When an O atom (neighbours Ga at 1.85 Å (which has 4 O), Zn at 1.94 Å (4 O), Zn at 2.09 Å (4 O), Zn at 2.14 Å (2 O); 2.93 Å from the defect) at an O vacancy (charge 0; the missing O was bonded to 1 Ga and 2 Zn; nearest metals Zn at 1.3 Å, Ga at 1.8 Å, Zn at 2.8 Å, Ga at 3.0 Å and Zn at 3.1 Å) in amorphous GaZnO_x (Ga/Zn = 2/1) (broadened by 1 eV, energy scale aligned to the experimental peak of ZnO) is calculated with r2SCAN with half a core hole (remark: such values missed their lab check; a learned potential made the glass; includes a lasting rearrangement of the glass), the photon energy at which the O K-edge absorption cross section first reaches 0.25 Mb is 531.92 eV, the centroid energy of the O K-edge absorption spectrum between 528 and 548 eV is 538.56 eV, the 1st peak energy in O K-XANES (of 2 peaks) is 536.2 eV and the energy position of oxygen K-edge XANES peak 2 of 2 is 546.1 eV. When an O atom (neighbours In at 2.10 Å (which has 5 O), In at 2.17 Å (6 O), In at 2.24 Å (6 O), In at 2.26 Å (6 O)) in amorphous InZnO_x (In/Zn = 5/1) (melt-quench model no. 4, without defects, 1 eV smearing, energy calibration from the experimental ZnO peak position) is calculated with r2SCAN with half a core hole (remark: such values missed their lab check; a learned potential made the glass), the photon energy at which the O K-edge absorption cross section first reaches 0.25 Mb is 531.31 eV, the centroid energy of the O K-edge absorption spectrum between 528 and 548 eV is 538.33 eV, the 1st peak energy in O K-XANES (of 3 peaks) is 533.3 eV, the energy position of oxygen K-edge XANES peak 2 of 3 is 538.7 eV and the photon energy at the 3rd of 3 O K-edge absorption maxima is 541.1 eV. We ran r2SCAN with a full core hole on an O atom (neighbours Zn at 1.96 Å (which has 4 O), Zn at 1.98 Å (4 O), In at 2.14 Å (5 O), In at 2.46 Å (5 O); 3.73 Å from the defect) at an O vacancy (charge +2; the missing O was bonded to 5 Zn; nearest metals Zn at 2.0 Å, Zn at 2.1 Å, Zn at 2.1 Å, Zn at 2.5 Å and Zn at 2.5 Å) in amorphous InZnO_x (In/Zn = 1/2) (broadened by 1 eV, energy scale aligned to the experimental peak of ZnO) (remark: such values missed their lab check; a learned potential made the glass; includes a lasting rearrangement of the glass) and found that its photon energy at which the O K-edge absorption cross section first reaches 0.25 Mb is 531.50 eV, its centroid energy of the O K-edge absorption spectrum between 528 and 548 eV is 538.10 eV, its 1st peak energy in O K-XANES (of 2 peaks) is 532.9 eV and its energy position of oxygen K-edge XANES peak 2 of 2 is 538.0 eV. We ran r2SCAN with half a core hole on an O atom (neighbours Ga at 1.87 Å (which has 4 O), Zn at 2.07 Å (5 O), In at 2.12 Å (6 O), In at 2.30 Å (6 O)) in In-Ga-Zn oxide (amorphous, 4:2:3 metal atomic ratio) (melt-quench model no. 6, without defects, 1 eV smearing, energy calibration from the experimental ZnO peak position) (remark: such values missed their lab check; a learned potential made the glass) and found that its photon energy at which the O K-edge absorption cross section first reaches 0.25 Mb is 532.23 eV, its centroid energy of the O K-edge absorption spectrum between 528 and 548 eV is 538.80 eV, its 1st peak energy in O K-XANES (of 3 peaks) is 534.4 eV, its energy position of oxygen K-edge XANES peak 2 of 3 is 537.9 eV and its photon energy at the 3rd of 3 O K-edge absorption maxima is 544.8 eV. When an O atom (neighbours Ga at 1.80 Å (which has 4 O), Ga at 1.89 Å (4 O), Zn at 1.98 Å (4 O)) in amorphous GaZnO_x (Ga/Zn = 1/2) (melt-quench model no. 3, without defects, 1 eV smearing, energy calibration from the experimental ZnO peak position) is calculated with r2SCAN with half a core hole (remark: such values missed their lab check; a learned potential made the glass), the photon energy at which the O K-edge absorption cross section first reaches 0.25 Mb is 532.52 eV, the centroid energy of the O K-edge absorption spectrum between 528 and 548 eV is 539.33 eV, the 1st peak energy in O K-XANES (of 2 peaks) is 537.9 eV and the energy position of oxygen K-edge XANES peak 2 of 2 is 546.3 eV. We ran r2SCAN with half a core hole on an O atom (neighbours Ga at 1.95 Å (which has 5 O), In at 2.07 Å (5 O), In at 2.07 Å (6 O)) in low-density amorphous InGaZnO4 (5.24 g/cm³) (melt-quench model no. 6, without defects, 1 eV smearing, energy calibration from the experimental ZnO peak position) (remark: such values missed their lab check; a learned potential made the glass) and found that its photon energy at which the O K-edge absorption cross section first reaches 0.25 Mb is 531.38 eV, its centroid energy of the O K-edge absorption spectrum between 528 and 548 eV is 538.65 eV, its 1st peak energy in O K-XANES (of 4 peaks) is 533.3 eV, its energy position of oxygen K-edge XANES peak 2 of 4 is 535.2 eV, its photon energy at the 3rd of 4 O K-edge absorption maxima is 537.5 eV and its 4th peak energy in O K-XANES (of 4 peaks) is 539.8 eV. We ran LAK with a full core hole on r2SCAN geometries on the O atom (of those within 4 Å) whose 1s level changes most at an O vacancy (charge 0) in In-Ga-Zn oxide (amorphous, 2:3:1 metal atomic ratio) (remark: such values missed their lab check; a learned potential made the glass; some sites may ionize in a larger cell; some sites include a lasting rearrangement of the glass) and found that its mean O K-edge absorption onset over 32 sites (cross-section threshold 0.25 Mb, 1 eV broadening, calibrated to the measured ZnO peak) is 531.78 eV, its O K-edge XANES onset energy (minimum across 32 sites, 0.25 Mb cross-section criterion, 1 eV broadening, energy scale aligned with the measured ZnO peak) is 530.56 eV, its onset energy E_onset of the O K absorption edge at 0.25 Mb (largest of 32 site values, 1 eV broadening, calibrated against the measured ZnO peak) is 533.30 eV, its 1σ(E_onset) for O K-edge absorption over 32 sites is 0.63 eV, its average O K-edge XAS onset for the 6 atoms with 2 In and 1 Ga nearest neighbors (σ_abs = 0.25 Mb, 1 eV broadening, calibrated against the measured peak of ZnO) is 531.49 eV and its O K-edge onset for O bonded to 2 In + 1 Ga + 1 Zn (σ = 0.25 Mb, 1 eV broadening, calibrated to expt. ZnO peak, avg. of 3 sites) is 532.18 eV. When an O atom (neighbours Ga at 1.84 Å (which has 5 O), In at 2.06 Å (7 O), In at 2.13 Å (6 O)) in amorphous InGaO_x (In/Ga = 2/1) (melt-quench model no. 2, without defects, 1 eV smearing, energy calibration from the experimental ZnO peak position) is calculated with r2SCAN with half a core hole (remark: such values missed their lab check; a learned potential made the glass), the photon energy at which the O K-edge absorption cross section first reaches 0.25 Mb is 531.74 eV, the centroid energy of the O K-edge absorption spectrum between 528 and 548 eV is 539.10 eV, the 1st peak energy in O K-XANES (of 3 peaks) is 533.3 eV, the energy position of oxygen K-edge XANES peak 2 of 3 is 535.9 eV and the photon energy at the 3rd of 3 O K-edge absorption maxima is 541.0 eV.